| Formula | Symmetry | System | Method | Remark | Result |
|---|---|---|---|---|---|
| m-HfO2 | - | (Si_{Hf} + v_{O}) complex, O site surrounded by 3 Hf atoms averaging 2.08 Å away, m_tot(q = -2) = 0 μB, m_tot(q = -3) = 1 μB, q = -2 not in its ground-state configuration | DD-r2SCAN | it has rearranged away from the named sites; one charge is never the lowest (negative U) | (3-/2-) charge transition level above the VBM 5.37 eV; (3-/2-) charge transition level below the CBM 1.21 eV |
| gaseous SeO2Cl2 | - | name: dichlorodioxoselenium | G0W0@ωB97X-D3(BJ)//ωB97X-D3(BJ) | not checked against measurements | binding energy of occupied level 11 counted down from the HOMO, degenerate levels counted once 21.5 eV; binding energy of occupied level 12 counted down from the HOMO, degenerate levels counted once 26.9 eV; binding energy of occupied level 13 counted down from the HOMO, degenerate levels counted once 27.7 eV; binding energy of occupied level 14 counted down from the HOMO, degenerate levels counted once 31.0 eV; binding energy of occupied level 15 counted down from the HOMO, degenerate levels counted once 33.7 eV |
| tetragonal HfSiO4 | I41/amd | Fe_{Hf} defect, total magnetic moment 7 μB for q = +1 and 6 μB for q = 0, metastable configuration at q = 0 | HISS | this method missed its lab check | (0/+) charge transition level above the VBM 0.95 eV; (0/+) charge transition level below the CBM 7.26 eV |
| amorphous Ga-Zn oxide (Ga:Zn = 5:1) | - | Ga atom (bonded to 4 O; 3.31 Å from the defect) at interstitial H (charge -1; as H on metal; nearest metals Ga at 1.5 Å, Zn at 2.0 Å, Ga at 3.0 Å, Ga at 3.3 Å and Ga at 3.3 Å) | HSE06 on r2SCAN geometries | such values missed their lab check; a learned potential made the glass; usually not the lowest form at this charge; includes a lasting rearrangement of the glass | ⁷¹Ga NMR quadrupolar coupling parameter C_Q -17.5 MHz |
| corundum (Al2O3) | - | (Ge_{Al} + Zn_{Al}) complex, charge +1, spin 1/2, about C1 symmetry, nucleus: Zn with 6 O at 1.92 to 2.18 Å, part of the defect, 2.08 Å from the atom with the most spin | hybrid DFT (HSE06) | - | CQ(⁶⁷Zn) -33.3 MHz; quadrupolar asymmetry parameter ηQ 0.28; ∫(ρ↑ − ρ↓) dV over the atom's Voronoi cell 0.131 electrons; s-orbital spin population in the atom's PAW sphere -0.017 electrons; p-orbital spin population in the atom's PAW sphere -0.018 electrons; d contribution to the site's PAW-sphere spin magnetisation 0.167 electrons |
| AlSb (space group F-43m) doped with 5.4×10²⁰ cm⁻³ C occupying 3.12% of the Al sublattice | - | without spin-orbit coupling, r2SCAN+rVV10 cell size and shape kept as before doping, periodically spaced neutral dopants | HSE06 on r2SCAN geometries | not checked against measurements | change in VBM energy due to doping, with the host atom cores as reference 0.011 eV; remaining spectral weight at the top of the valence band 97 %; atom-projected weight of C at the valence band edge EV 0.6 %; Ev(minority spin) − Ev(majority spin) 0.013 eV; dopant-induced CB edge shift (host-core reference) -0.005 eV; unfolded weight at the conduction band edge Ec 78 % |
| alpha-cristobalite SiO2 (101) surface, single silanol coverage 4.9 /nm² | - | reaction O-ZnCl* + H → O-Zn* + HCl (ligand's removal by a hydrogen atom; following O-H* + ZnCl2 → O-ZnCl* + HCl; the grafted Zn is bonded to one O and one OH of the surface), slab model with a 1.63 nm² lateral cell | r2SCAN+rVV10 | not checked against measurements | energy barrier measured from the adsorbed state 0.42 eV; apparent activation energy (TS relative to the separated reactants) 0.38 eV; backward barrier from the adsorbed products 0.62 eV; energetic span of the reaction path, desorption included (largest rise from any state to a later one) 0.57 eV |
| beta-Ga2O3 | C2/m | (Ge_{Ga} + N_{O}) complex, charge +1, spin 1/2, on the Ga site with 4 O at a mean 1.84 Å and the O site with 3 Ga at a mean 1.87 Å, about C1 symmetry, nucleus: Ge with 3 O at 1.76 to 1.77 Å and 1 N at 1.83 Å, part of the defect, 1.83 Å from the atom with the most spin | hybrid DFT (HSE06) | the isotropic part lacks core polarization | ⁷³Ge A-tensor principal component with the smallest absolute value 19.7 MHz; ⁷³Ge A-tensor principal component (second largest in magnitude) 20.4 MHz; largest-magnitude principal value of the ⁷³Ge hyperfine tensor 21.6 MHz |
| oxygen vacancy (V_O) in amorphous indium gallium zinc oxide with In:Ga:Zn = 3:1:1 | - | sample mean | HISS + transition-state theory with r2SCAN prefactors | a learned potential made the glass; not checked against measurements | log10 D_eff [cm²/s] (T = 100 °C, EF = CBM, trapping at q = 0) -22.5 |
| clean (110) facet of NiAl | - | ordered monolayer of the phosphonic acid C12H27O3P (R-PO(OH)2 → RPO3H* + ½ H2, R = dodecyl), 4.33 molecules/nm², 1 per cell | rev-vdW-DF2 | - | number of gauche defects in the chains 0 per cell; mean number of adsorbate–substrate bonds 2 per molecule; mean O_ads–Al_surf bond length 1.90 Å |
| the product complex of the gas-phase ligand exchange Co(tmeda)Cl2 + Al(CH3)3 → Co(tmeda)(CH3)Cl + Al(CH3)2Cl | - | quartet; tmeda: tetramethylethylenediamine | ωB97M-V//ωB97X-D3(BJ) | not checked against measurements | ΔH_298 with respect to the isolated reactants -85.1 kJ mol⁻¹ |
| amorphous InGaZnO4 generated with a cooling rate of 270 K/ps | - | Zn atom (bonded to 4 O; 2.76 Å from the defect) at interstitial H (charge -1; as a hydroxyl; nearest metals In at 2.4 Å, In at 2.6 Å, Zn at 2.6 Å, Zn at 2.8 Å and Ga at 2.9 Å) | DFT (r2SCAN) | not checked against measurements; a learned potential made the glass; it may ionize in a larger cell; metals trap two of the electrons, and in HSE06 such forms are almost never as stable as charge +1; includes a lasting rearrangement of the glass; without the cell's charged background, about 0.2 eV higher per unit of positive charge; with the core hole its sign may differ | initial-state contribution to the Zn 1s binding energy shift from the average over Zn atoms in the defect-free film -0.18 eV; Zn 1s binding energy shift in the initial-state approximation, relative to the same atom without the defect 0.04 eV |
| gaseous PtI4 | - | name: platinum tetraiodide | binary-encounter-Bethe (BEB) theory on G0W0 levels//ωB97X-D3(BJ) | not checked against measurements | σ_ion (total, electron impact, 70 eV) 28.6 Å²; σ_ion (total, electron impact, 100 eV) 26.4 Å²; σ_ion (total, electron impact, 200 eV) 19.4 Å²; σ_ion (total, electron impact, 500 eV) 10.8 Å²; σ_ion (total, electron impact, 1000 eV) 6.42 Å² |
| a 4-layer stack of GaS in AbbA BccB CbbC BccB stacking | - | sites lettered from the bottom, anions in capitals | r2SCAN+rVV10 | not checked against measurements | valence band maximum with respect to the top-side vacuum level, at 0.07 of the Γ→K distance -5.978 eV; fraction of the VBM state localized on layer 1 from the bottom 14 %; fraction of the VBM state localized on layer 2 from the bottom 37 %; fraction of the VBM state localized on layer 3 from the bottom 36 %; fraction of the VBM state localized on layer 4 from the bottom 13 %; conduction band edge at M with respect to the vacuum level above the slab -3.910 eV |
| monoclinic ZrO2 | - | Se_{O} defect, charge +1, spin 1/2, on the O site with 3 Zr at a mean 2.09 Å, about C1 symmetry, nucleus: O with 3 Zr at 2.09 to 2.18 Å, 3.04 Å from the atom with the most spin | hybrid DFT (HSE06) | this charge is never the stable one | p-orbital spin population in the atom's PAW sphere 0.018 electrons |
| perfect crystal of hcp Ru | - | uniaxial tension normal to (10-15) at 0 K, lateral lattice fixed, no shear, minimal cell (slip suppressed) | DFT (r2SCAN) | - | σ̄_lat at peak normal stress, tension positive 16.4 GPa |